Computed values

With r2SCAN, we obtain for TlGeClF6 (space group P1, #1) an average atomic basin volume of thallium from Bader analysis of 16.4 Å3, an average atomic basin volume of germanium from Bader analysis of 5.5 Å3, an average atomic basin volume of chlorine from Bader analysis of 26.5 Å3 and an average atomic basin volume of fluorine from Bader analysis of 13.9 Å3.